Computed values

| formula | symmetry | system | functional | result |
|---|---|---|---|---|
| Ca<sub>3</sub>Ga<sub>2</sub>Ge<sub>2</sub> (100) surface | Immm, orthorhombic | thickness t = 10.1 Å | GAM | electronic DOS in a window of about ±0.2 eV centered on the Fermi energy 0.748 states/eV per atom |
| RuCo2Ni2 | C2/m | (001) surface, 10.6 Å film | SevenNet-l3i5 (machine-learned potential) | γ<sub>surf</sub> 3.05 J m-2 |